Calculations on cyclo[CCCH₂CHCHCHCH₂CH]* + * → cyclo[CCCH₂CHCHCCH₂CH]* + H* over Rh(211) with harmonic transition-state theory on RPBE//rev-vdW-DF2 yield a log10 of the rate constant of the forward reaction in s⁻¹ at 200 °C of 0.1, a log10 of the rate constant of the forward reaction in s⁻¹ at 300 °C of 2.3, a log10 of the rate constant of the forward reaction in s⁻¹ at 400 °C of 3.9 and a log10 kb (s⁻¹ per site, unit coverages) at 300 °C of 7.2. With harmonic transition-state theory on RPBE//rev-vdW-DF2, we obtain for the decomposition of surface-bound HCOOH to surface-bound CHOH and oxygen adatom on Mo(110) a log10 of the rate constant of the forward reaction in s⁻¹ at 200 °C of 9.2, a log10 of the rate constant of the forward reaction in s⁻¹ at 300 °C of 9.9, a log10 of the rate constant of the forward reaction in s⁻¹ at 400 °C of 10.3, a log10 kb (s⁻¹ per site, unit coverages) at 300 °C of -0.8 and a common logarithm of the reaction probability per molecule striking the surface from the gas at 300 °C of -2.3. With harmonic transition-state theory on optB88-vdW//rev-vdW-DF2, we obtain for the loss of one H atom from adsorbed N₂H₄ to the Ru(0001) surface, leaving NH₂NH* and H*, at a NH precoverage of 5.9 per nm² (slab cell with a surface area of 1.02 nm²) (remark: the same calculation in rev-vdW-DF2 missed its lab check on clean surfaces' barriers) a log10 of the rate constant of the forward reaction in s⁻¹ at 200 °C of 7.2, a log10 of the rate constant of the forward reaction in s⁻¹ at 300 °C of 8.2, a log10 of the rate constant of the forward reaction in s⁻¹ at 400 °C of 8.9 and a log10 kb (s⁻¹ per site, unit coverages) at 300 °C of 3.0. Calculations on the elementary step Ni(CO)₂* + * → Ni(CO)* + CO* on Ni(111) with harmonic transition-state theory on r2SCAN+rVV10//rev-vdW-DF2 (remark: the same calculation in rev-vdW-DF2 missed its lab check on barriers) yield a log10 of the rate constant of the forward reaction in s⁻¹ at 200 °C of 10.2, a log10 of the rate constant of the forward reaction in s⁻¹ at 300 °C of 10.6, a log10 of the rate constant of the forward reaction in s⁻¹ at 400 °C of 10.9 and a log10 kb (s⁻¹ per site, unit coverages) at 300 °C of 11.5. With harmonic transition-state theory on rev-vdW-DF2, we obtain for the reaction acac* → CH3C(O)CC(CH3)O* + H* on Al-terminated RuAl(100) (acac: acetylacetonate) (remark: this method missed its lab check on barriers) a log10 of the rate constant of the forward reaction in s⁻¹ at 200 °C of 5.5, a log10 of the rate constant of the forward reaction in s⁻¹ at 300 °C of 7.1, a log10 of the rate constant of the forward reaction in s⁻¹ at 400 °C of 8.2 and a log10 kb (s⁻¹ per site, unit coverages) at 300 °C of 5.3. Calculations on the decomposition of surface-bound CHCO to surface-bound CHC and oxygen adatom on Cu(111) with harmonic transition-state theory on rev-vdW-DF2 (remark: this method missed its lab check on barriers) yield a log10 of the rate constant of the forward reaction in s⁻¹ at 200 °C of -12.1, a log10 of the rate constant of the forward reaction in s⁻¹ at 300 °C of -8.0, a log10 of the rate constant of the forward reaction in s⁻¹ at 400 °C of -5.0 and a log10 kb (s⁻¹ per site, unit coverages) at 300 °C of 1.4. Calculations on the reaction NiCp2* → Ni(cyclo[CCHCHCHCH])(Cp)* + H* on Ni/Si-terminated NiSi(111) precovered with 2.6 H per nm² (slab cell with a surface area of 1.54 nm²) with harmonic transition-state theory on r2SCAN+rVV10//rev-vdW-DF2 (remark: the same calculation in rev-vdW-DF2 missed its lab check on clean surfaces' barriers; may be too fast, as any rise to the separated fragments isn't counted) yield a log10 of the rate constant of the forward reaction in s⁻¹ at 200 °C of 6.0, a log10 of the rate constant of the forward reaction in s⁻¹ at 300 °C of 7.4 and a log10 of the rate constant of the forward reaction in s⁻¹ at 400 °C of 8.4. With harmonic transition-state theory on RPBE//rev-vdW-DF2, we obtain for the dissociation of adsorbed Al(C₂H₅)₃ into adsorbed Al(C₂H₅)₂ and C₂H₅ on mixed Al/Ni-terminated NiAl(110) precovered with 12.8 aluminum atoms per nm² (slab cell with a surface area of 0.94 nm²) (remark: an adsorbed state may be short-lived; no saddle, as the path falls straight to the products; may be too fast, as any rise to the separated fragments isn't counted) a log10 of the rate constant of the forward reaction in s⁻¹ at 200 °C of 11.8, a log10 of the rate constant of the forward reaction in s⁻¹ at 300 °C of 11.9 and a log10 of the rate constant of the forward reaction in s⁻¹ at 400 °C of 11.9. With harmonic transition-state theory on RPBE//rev-vdW-DF2, we obtain for the reaction NH* + O* → OH* + N* on Mo/N-terminated β-Mo2N(001) (remark: the barrier may be too low, as DFT didn't follow the whole path; a much lower path may exist) a log10 of the site-normalized forward rate constant in s⁻¹ at unit coverages, 200 °C of 0.0, a log10 of the site-normalized forward rate constant in s⁻¹ at unit coverages, 300 °C of 2.2, a log10 of the site-normalized forward rate constant in s⁻¹ at unit coverages, 400 °C of 3.7 and a log10 kb (s⁻¹ per site, unit coverages) at 300 °C of 4.0. Calculations on Al(C₂H₅)₂(acac)* → Al(C₂H₅)₂* + acac* on RhAl(110) (Al/Rh termination) (acac: acetylacetonate) with harmonic transition-state theory on r2SCAN+rVV10//rev-vdW-DF2 (remark: the same calculation in rev-vdW-DF2 missed its lab check on barriers; only an estimate, as no saddle converged) yield a log10 of the rate constant of the forward reaction in s⁻¹ at 200 °C of 0.5, a log10 of the rate constant of the forward reaction in s⁻¹ at 300 °C of 3.0, a log10 of the rate constant of the forward reaction in s⁻¹ at 400 °C of 4.7, a log10 kb (s⁻¹ per site, unit coverages) at 300 °C of 8.1 and a common logarithm of the reaction probability per molecule striking the surface from the gas at 300 °C of -0.9. Calculations on the NO* → N* + O* step on silicon-terminated C54-TiSi₂(111) with harmonic transition-state theory on optB88-vdW//rev-vdW-DF2 (remark: the same calculation in rev-vdW-DF2 missed its lab check on barriers) yield a log10 of the rate constant of the forward reaction in s⁻¹ at 200 °C of 13.0, a log10 of the rate constant of the forward reaction in s⁻¹ at 300 °C of 13.1, a log10 of the rate constant of the forward reaction in s⁻¹ at 400 °C of 13.1 and a log10 kb (s⁻¹ per site, unit coverages) at 300 °C of -14.4. Calculations on CH₂CHCHCH₂(a) → CH₂CHCHCH(a) + H(a) on the Si-terminated (112) face of the tetragonal polymorph of MoSi₂ with harmonic transition-state theory on r2SCAN+rVV10//rev-vdW-DF2 (remark: the same calculation in rev-vdW-DF2 missed its lab check on barriers) yield a log10 of the rate constant of the forward reaction in s⁻¹ at 200 °C of -2.2, a log10 of the rate constant of the forward reaction in s⁻¹ at 300 °C of 0.4, a log10 of the rate constant of the forward reaction in s⁻¹ at 400 °C of 2.3, a log10 kb (s⁻¹ per site, unit coverages) at 300 °C of 1.2 and a common logarithm of the reaction probability per molecule striking the surface from the gas at 300 °C of 0.0. With harmonic transition-state theory on r2SCAN+rVV10//rev-vdW-DF2, we obtain for the reaction AlH3F* → AlH3* + F* on Al/Ir-terminated IrAl(110) (remark: the same calculation in rev-vdW-DF2 missed its lab check on barriers) a log10 of the rate constant of the forward reaction in s⁻¹ at 200 °C of -0.7, a log10 of the rate constant of the forward reaction in s⁻¹ at 300 °C of 1.8 and a log10 of the rate constant of the forward reaction in s⁻¹ at 400 °C of 3.5. Calculations on the reaction SiF2I* → SiFI* + F* on Si-terminated ZrSi2(021) (axes c < a < b) with harmonic transition-state theory on RPBE//rev-vdW-DF2 yield a log10 of the rate constant of the forward reaction in s⁻¹ at 200 °C of 2.0, a log10 of the rate constant of the forward reaction in s⁻¹ at 300 °C of 3.9, a log10 of the rate constant of the forward reaction in s⁻¹ at 400 °C of 5.2 and a log10 kb (s⁻¹ per site, unit coverages) at 300 °C of 2.5. Calculations on the reaction SiH3I* → SiH2I* + H* on Si-terminated TaSi2(10-12) with harmonic transition-state theory on optB88-vdW//rev-vdW-DF2 (remark: the same calculation in rev-vdW-DF2 missed its lab check on barriers; it probably has a faster way to split; the saddle is mainly another motion than the bond's breaking) yield a log10 of the rate constant of the forward reaction in s⁻¹ at 200 °C of 11.6, a log10 of the rate constant of the forward reaction in s⁻¹ at 300 °C of 11.6, a log10 of the rate constant of the forward reaction in s⁻¹ at 400 °C of 11.7, a log10 kb (s⁻¹ per site, unit coverages) at 300 °C of 4.4 and a common logarithm of the reaction probability per molecule striking the surface from the gas at 300 °C of -0.5. With harmonic transition-state theory on r2SCAN+rVV10//rev-vdW-DF2, we obtain for the reaction Ti(N(CH3)2)2(NH)* → Ti(HN(CH3)2)(N(CH3)2)N* on N/Ti-terminated TiN(100) (remark: the same calculation in rev-vdW-DF2 missed its lab check on barriers) a log10 of the rate constant of the forward reaction in s⁻¹ at 200 °C of -6.4, a log10 of the rate constant of the forward reaction in s⁻¹ at 300 °C of -3.0, a log10 of the rate constant of the forward reaction in s⁻¹ at 400 °C of -0.6 and a lg(k_rev/s⁻¹) at 300 °C of 7.1. Calculations on the reaction TiCp2* → Ti(cyclo[CCHCHCHCH])(Cp)* + H* on Al-terminated Al3Ti(110) with harmonic transition-state theory on optB88-vdW//rev-vdW-DF2 (remark: the same calculation in rev-vdW-DF2 missed its lab check on barriers; a bond is so stretched that an adsorbate may be little more than its pieces; the barrier may be too low, as DFT didn't follow the whole path) yield a log10 of the rate constant of the forward reaction in s⁻¹ at 200 °C of 5.9, a log10 of the rate constant of the forward reaction in s⁻¹ at 300 °C of 7.1 and a log10 of the rate constant of the forward reaction in s⁻¹ at 400 °C of 7.9. Calculations on breakdown of CH₃N(CH₂)CH₂ already adsorbed on Al/Sc-terminated Al₃Sc(111) into CH₃NCH₂* and CH₂* with harmonic transition-state theory on rev-vdW-DF2 (remark: this method missed its lab check on barriers) yield a log10 of the rate constant of the forward reaction in s⁻¹ at 200 °C of 1.5, a log10 of the rate constant of the forward reaction in s⁻¹ at 300 °C of 3.6, a log10 of the rate constant of the forward reaction in s⁻¹ at 400 °C of 5.1 and a log10 kb (s⁻¹ per site, unit coverages) at 300 °C of -5.3. With harmonic transition-state theory on RPBE//rev-vdW-DF2, we obtain for the elementary step CHNH* → CH* + NH* on Si-terminated IrSi(011) (b < a < c setting) a log10 of the rate constant of the forward reaction in s⁻¹ at 200 °C of -5.5, a log10 of the rate constant of the forward reaction in s⁻¹ at 300 °C of -2.3, a log10 of the rate constant of the forward reaction in s⁻¹ at 400 °C of 0.0 and a log10 kb (s⁻¹ per site, unit coverages) at 300 °C of 11.3. With harmonic transition-state theory on optB88-vdW//rev-vdW-DF2, we obtain for the reaction Ir(acac)3* + O* → Ir(CH3C(O)CC(CH3)O)(acac)2* + OH* on Ir(211) (acac: acetylacetonate) (remark: the same calculation in rev-vdW-DF2 missed its lab check on barriers) a log10 of the site-normalized forward rate constant in s⁻¹ at unit coverages, 200 °C of 1.3, a log10 of the site-normalized forward rate constant in s⁻¹ at unit coverages, 300 °C of 3.4, a log10 of the site-normalized forward rate constant in s⁻¹ at unit coverages, 400 °C of 4.9 and a log10 kb (s⁻¹ per site, unit coverages) at 300 °C of -7.5. Calculations on CNC(CH₃)NC* → CNC(CH₂)NC* + H* on Co/Si-terminated CoSi(100) with harmonic transition-state theory on rev-vdW-DF2 (remark: this method missed its lab check on barriers) yield a log10 of the rate constant of the forward reaction in s⁻¹ at 200 °C of 2.8, a log10 of the rate constant of the forward reaction in s⁻¹ at 300 °C of 4.4, a log10 of the rate constant of the forward reaction in s⁻¹ at 400 °C of 5.5 and a log10 kb (s⁻¹ per site, unit coverages) at 300 °C of 6.0. With harmonic transition-state theory on RPBE//rev-vdW-DF2, we obtain for the reaction of Co(tmeda)Cl₂* with AlH(CH₃)₂* to form Co(tmeda)Cl* and AlH(CH₃)₂Cl* on Al/Co-terminated CoAl(110) (tmeda: tetramethylethylenediamine) (remark: may include the slab's own magnetism; only an estimate, as no saddle converged; further bonds break past the saddle) a log10 of the site-normalized forward rate constant in s⁻¹ at unit coverages, 200 °C of 4.6, a log10 of the site-normalized forward rate constant in s⁻¹ at unit coverages, 300 °C of 5.7 and a log10 of the site-normalized forward rate constant in s⁻¹ at unit coverages, 400 °C of 6.4. With harmonic transition-state theory on RPBE//rev-vdW-DF2, we obtain for the reaction W(CH3C(CH2)(CH3)N)((CH3)3CN)* → W((CH3)3CN)* + CH3C(CH2)(CH3)N* on Si-terminated tetragonal WSi2(112) (remark: the saddle has no imaginary mode on a rigid slab) a log10 of the rate constant of the forward reaction in s⁻¹ at 200 °C of -5.4, a log10 of the rate constant of the forward reaction in s⁻¹ at 300 °C of -2.2, a log10 of the rate constant of the forward reaction in s⁻¹ at 400 °C of 0.0 and a log10 kb (s⁻¹ per site, unit coverages) at 300 °C of -2.6. Calculations on CH₂NH* -> CHNH* + H* on δ-Ni₂Si(100) with Ni termination, in the b < a < c setting with harmonic transition-state theory on rev-vdW-DF2 (remark: this method missed its lab check on barriers) yield a log10 of the rate constant of the forward reaction in s⁻¹ at 200 °C of 9.5, a log10 of the rate constant of the forward reaction in s⁻¹ at 300 °C of 10.2, a log10 of the rate constant of the forward reaction in s⁻¹ at 400 °C of 10.6, a log10 kb (s⁻¹ per site, unit coverages) at 300 °C of 9.4 and a common logarithm of the reaction probability per molecule striking the surface from the gas at 300 °C of 0.0.